crystal, system, functional, remark, "work of cleaving inside the Mo, leaving its interfacial layer attached [J/m2]"
coincidence interface of Mo(110) with TiN(001), "12:10 lattice match, 26.2° rotation, strains of -1.9% and -4.1% in TiN", PBEsol, "not checked against measurements; an idealized interface; the partner is strained, as a thick film wouldn't be", 5.21